Calculated properties

According to DFT (PBEsol), AuAgMg2 (P4/mmm, #123) has a ρ_calc of 8.420 g/cm³, an average distance from each atom to its closest neighbor of 2.830 Å, an a-axis length of 4.567 Å, a c-axis lattice parameter of 3.341 Å and a mean distance between the magnesium site and the 12 closest atoms of 2.963 Å.